Relaxed structures from a DFT study of an adlayer of Cp on Al-terminated Ni2Al3(10-11)

They can include metastable forms and reference structures, such as a clean host or a free molecule. Learned potentials proposed many of the starting structures, and made any amorphous part.

A slab (Al60C35H35Ni30), relaxed in rev-vdW-DF2 with the first 50 atoms held:
160
Lattice="11.7163 0 0 -5.5533 10.3166 0 0 0 27.5" pbc="T T F"
Al 5.361 1.13 6
Al 1.908 3.193 6
Al -1.546 5.256 6
Al 6.716 7.32 6
Al 3.262 9.383 6
Al 2.685 0.572 6.107
Al 8.154 1.882 6.054
Al -0.769 2.635 6.107
Al 4.7 3.946 6.054
Al 7.493 4.698 6.107
Al 1.246 6.009 6.054
Al 4.039 6.762 6.107
Al -2.208 8.072 6.054
Al 0.585 8.825 6.107
Al 6.055 10.136 6.054
Ni 9.837 0.777 7.418
Ni 6.383 2.841 7.418
Ni 2.929 4.904 7.418
Ni -0.524 6.967 7.418
Ni -3.978 9.031 7.418
Ni 7.162 0.221 7.528
Ni 3.708 2.284 7.528
Ni 0.254 4.348 7.528
Ni -3.2 6.411 7.528
Ni 5.063 8.474 7.528
Al 2.598 0.427 8.839
Al -0.856 2.49 8.839
Al 7.407 4.553 8.839
Al 3.953 6.617 8.839
Al 0.499 8.68 8.839
Al 5.391 1.179 8.892
Al 8.184 1.932 8.946
Al 1.937 3.243 8.892
Al 4.73 3.995 8.946
Al -1.517 5.306 8.892
Al 1.276 6.059 8.946
Al 6.746 7.369 8.892
Al -2.178 8.122 8.946
Al 3.292 9.433 8.892
Al 6.085 10.185 8.946
Ni 7.074 0.074 10.257
Ni 3.62 2.138 10.257
Ni 0.166 4.201 10.257
Ni -3.287 6.264 10.257
Ni 4.975 8.328 10.257
Ni 0.945 1.582 10.366
Ni 9.207 3.645 10.366
Ni 5.753 5.708 10.366
Ni 2.299 7.771 10.366
Ni -1.155 9.835 10.366
Al 4.658 3.866 11.611
Al -1.474 5.396 11.648
Al 1.221 5.949 11.623
Al -2.233 8.038 11.588
Al 5.433 1.264 11.671
Al 8.139 1.789 11.651
Al 1.955 3.3 11.715
Al 7.427 4.613 11.737
Al 6.85 7.43 11.673
Al 5.978 10.074 11.705
Al 2.61 0.496 11.813
Al -0.819 2.542 11.785
Al 3.985 6.685 11.789
Al 0.567 8.749 11.801
Al 3.337 9.484 11.773
Ni 6.467 2.886 13.126
Ni 9.087 3.523 13.173
Ni 2.992 4.931 13.198
Ni 5.592 5.497 13.181
Ni -0.489 7.059 13.184
Ni -1.231 9.682 13.199
Ni 9.892 0.882 13.285
Ni 0.8 1.391 13.315
Ni 2.198 7.539 13.31
Ni -4.034 9.155 13.293
Al 6.053 7.612 14.092
Al -1.529 5.251 14.241
Al -2.366 7.912 14.246
Al 5.542 1.009 14.326
Al 1.046 5.624 14.324
Al 1.983 3.108 14.363
Al 4.617 3.584 14.369
Al 8.079 1.78 14.499
Al 3.191 9.418 14.494
Al 7.371 4.659 14.582
Al -0.806 2.736 14.691
Al 2.654 0.47 14.79
Al 0.528 8.588 14.831
Al 5.915 10.124 14.816
Al 3.861 6.388 14.881
H 7.906 6.903 15.296
C 7.932 6.083 16.056
H 3.545 8.266 16.309
H -1.53 5.724 16.437
H -1.103 7.971 16.515
H -1.531 10.182 16.538
C 6.172 1.299 16.608
H 10.419 1.535 16.586
C 7.472 1.913 16.638
H 4.142 2.219 16.65
C 5.213 2.333 16.618
H 0.502 5.817 16.647
H 1.331 1.877 16.702
C 7.266 3.312 16.705
C 5.886 3.578 16.664
H -3.401 8.287 16.743
H 6.015 8.663 16.729
C 3.875 9.248 16.659
H 6.004 0.249 16.82
C -0.847 2.522 16.775
H 2.566 4.066 16.818
H 5.421 4.538 16.837
C -2.534 5.925 16.816
H 2.537 6.693 16.841
C 5.328 9.52 16.817
C 2.993 0.082 16.884
H 8.047 4.029 16.921
H 5.885 6.532 16.871
C -0.05 8.048 16.856
H 8.366 1.408 16.998
C 3.492 6.139 16.981
C 6.925 6.318 17.084
C 0.558 2.449 17.207
C 0.459 6.72 17.269
C 3.167 4.759 17.402
C -3.186 9.149 17.364
C 3.22 9.763 17.791
C -1.516 3.176 17.905
H 2.159 9.645 18.005
C 3.056 0.902 18.126
H 9.136 3.266 18.051
C -0.038 8.806 18.134
C 5.427 10.224 18.075
H 3.471 1.895 18.227
C -2.818 5.955 18.158
C 4.167 6.701 18.18
C 7.494 6.186 18.324
H 4.521 7.717 18.298
H -0.479 9.785 18.302
C 0.692 3.071 18.424
H 0.188 0.284 18.498
C 9.721 0.057 18.64
C 0.788 6.727 18.596
C 3.644 4.537 18.665
C -3.442 9.229 18.702
C -0.594 3.508 18.861
H 1.605 3.181 18.994
H -2.089 5.818 18.953
C 4.254 5.745 19.149
H 1.224 5.895 19.145
C 0.467 8.023 19.133
C 2.541 0.2 19.174
H 3.582 3.615 19.241
H 6.967 6.247 19.274
H -3.915 8.463 19.31
H 9.502 0.568 19.576
H -0.807 3.988 19.816
H 4.694 5.876 20.138
H 2.458 0.56 20.2
H 0.579 8.319 20.177
